DFT results

optB88-vdW//r²SCAN+rVV10 run on bare W(110) surface, tricarbonyl(cycloheptatriene)molybdenum adsorbed on a full inhibitor layer of aniline (bound by aniline → C6H6N* + ½ H2; 2.0 per nm²), less one molecule per cell,, 1.48 nm² cell (remark: not checked against measurements; the adsorbed molecule has taken so much charge that it has all but reacted) finished: molecular adsorption energy (negative if bound) = -4.83 eV
ωB97M-V/SMD//B3LYP-D4 with no outer waters run on aqueous conversion of [Ti(C4H3O6)(OH)3(H2O)]²⁻ (distorted octahedral, singlet, ligand bound by 1 alcohol O and 1 carboxyl O, protonated at alcohol O) to [Ti(C4H3O6)(OH)3]²⁻ (octahedral, singlet, ligand bound by 1 alcohol O and 2 carboxyl O, protonated at alcohol O), balanced by liquid water; ligand, in any protonation state: L-tartrate (remark: not checked against measurements) finished: standard Gibbs energy change at 25 °C = -15.5 kJ/mol
ωB97M-V//ωB97X-D3(BJ) run on gaseous InHMe2, name: hydridodimethylindium finished: In 5p share of the extra electron's orbital in the relaxed anion = 60 %, In 5s share of the extra electron's orbital in the relaxed anion = 16 %, H 1s share of the extra electron's orbital in the relaxed anion = 7 %, C 2p share of the extra electron's orbital in the relaxed anion = 6 %, share of the extra electron's orbital in the relaxed anion that lies outside the free atoms' occupied shells = 7 %, root-mean-square radius of the extra electron's orbital in the relaxed anion = 2.3 Å
rev-vdW-DF2 run on the reaction CH3CH(C)NC(CH3)NCH(CH)CH3* → CH3CH(CH)NC(CH3)N* + CH3CHC* on Co(0001) finished: C-N distance in the transition state (breaking bond) = 2.01 Å, magnitude of the transition state's imaginary frequency (rigid slab) = 360 cm-1, net Bader charge on the adsorbate in the transition state = -1.60 e, zero-point correction to the forward barrier = -0.11 eV
PBEsol on HSE06 geometries run on zinc-blende InP, interstitial In (In_i), charge +2, spin 1/2, about Td symmetry, nucleus: P with 5 In at 2.62 to 2.69 Å, 2.62 Å from the atom with the most spin, mean of 4 alike finished: net spin on the atom (in its Voronoi cell) = 0.054 electrons
LAK ΔSCF on r²SCAN geometries run on a-In–Ga–Zn–O with cation ratio In:Ga:Zn = 1:3:2, O atom (of those within 4 Å) whose 1s level changes most at an O vacancy (charge 0) (remark: not checked against measurements; a learned potential made the glass) finished: core-level O 1s binding-energy shift (relative to its element's mean in the defect-free film, mean over the 3 sites where it's bonded to 1 In and 2 Ga) = 0.39 eV, core-level O 1s binding-energy shift (relative to its element's mean in the defect-free film, mean over the 3 sites where it's bonded to 1 In, 2 Ga and 1 Zn) = 0.49 eV
HSE06 on r²SCAN+rVV10 geometries run on layered hexagonal (held flat) GaN with Mg on 4.17% of the cation sites and O on 4.17% of the anion sites, stress-free, one quasi-random Ga46Mg2N46O2 cell (remark: not checked against measurements) finished: energy relative to the wurtzite phase = 447.0 meV per formula unit
DFT-r2SCAN run on O-site vacancy in a low-density amorphous InGaZnO4 model (5.24 g/cm³), 168-atom sample no. 3, Fermi level at the conduction band minimum, against ½O2 (remark: a learned potential made the glass; not checked against measurements; corrected for the glass's own relaxation) finished: formation energy at the most stable site (charge +2) = 1.87 eV
CCSD(T)//ωB97X-D3(BJ) run on gas-phase dissociative ionization e⁻ + CuCl(CNMe) → CuCl + CNMe⁺ + 2 e⁻, CNMe: methyl isocyanide (remark: not checked against measurements) finished: thermochemical threshold energy at 0 K = 13.70 eV
DFT-r2SCAN run on a-In–Ga–Zn–O with cation ratio In:Ga:Zn = 2:2:1, H atom (neighbours In at 1.75 Å (which has 3 O); nearest O at 2.75 and 2.99 Å) at interstitial H (charge -1; as H on metal; nearest metals In at 1.7 Å, In at 3.1 Å, In at 3.2 Å, Ga at 3.4 Å and Ga at 3.5 Å) (remark: such values missed their lab check, which had only other elements; a learned potential made the glass; usually not the lowest form at this charge; includes a lasting rearrangement of the glass) finished: quadrupole coupling C_Q of ²H = 0.055 MHz, field-gradient asymmetry η = 0.08
HISS run on monoclinic HfO2, Rh atom occupying a Hf lattice site (Rh_Hf), net spin 2 μB at charge +1 and 1 μB at charge 0 (remark: the spin is unsure; the host also self-traps holes; such values missed their lab check) finished: vertical emission energy if radiative (hole capture at charge 0) = 0.21 eV, vertical photoionization energy (hole release from charge +1) = 2.05 eV
RPBE//rev-vdW-DF2 run on *Ru(CH2CHCHCH2) → *Ru(CH2CHCHCH) + *H on Ru(0001) predosed with oxygen to 11.8 atoms nm⁻², 1.02 nm² cell (remark: the barrier may be too high, as the path starts above the reactants' lowest state) finished: activation barrier from the adsorbed reactant = 1.48 eV, reverse activation barrier from the separately adsorbed products = 0.65 eV
scalar-relativistic MP2 run on an isolated pair of neutral Ar and Nb atoms, lowest electronic state found, head-on collision, by centre-of-mass energy (remark: not checked against measurements) finished: distance of closest approach (at 1000 eV) = 0.554 Å, distance of closest approach (at 3000 eV) = 0.3787 Å
scalar-relativistic r²SCAN run on isolated neutral H–K atom pair, lowest electronic state found, relative to the separate atoms (remark: not checked against measurements) finished: interaction energy (0.05 Å apart) = 3925.0 eV, interaction energy (0.07 Å apart) = 2516.0 eV, interaction energy (0.1 Å apart) = 1507.9 eV, interaction energy (0.125 Å apart) = 1068.5 eV, interaction energy (0.15 Å apart) = 796.7 eV, interaction energy (0.2 Å apart) = 493.6 eV
DFT-r2SCAN run on a-In–Ga–Zn–O with cation ratio In:Ga:Zn = 3:1:2, In atom (bonded to 5 O; 2.81 Å from the defect) at interstitial H (charge -1; as H on metal; nearest metals In at 1.8 Å, Zn at 1.8 Å, In at 2.8 Å, Zn at 2.8 Å and Zn at 3.0 Å) (remark: such values missed their lab check, which had only other elements; a learned potential made the glass; usually not the lowest form at this charge; includes a lasting rearrangement of the glass) finished: quadrupole coupling C_Q of ¹¹⁵In = -272 MHz, field-gradient asymmetry η = 0.89
r²SCAN+rVV10 run on β-Si3N4(0001) functionalized with NH2 at 6.0/nm² and NH at 6.0/nm², loss peak (mostly the scissor of NH2 bonded to Si) in the infrared difference spectrum (after less before, reacting groups only, field normal to the surface, 20 cm-1 line width) of the step N-MoCl4* + NH3 → N-MoCl3(NH2)* + HCl (earlier: MoCl5 binds at N-H and loses Cl as HCl; one surface proton had also moved), 1.5 nm² cell (remark: such values missed their lab check in r2SCAN+rVV10; the product may have lower forms) finished: harmonic wavenumber = 1547 cm-1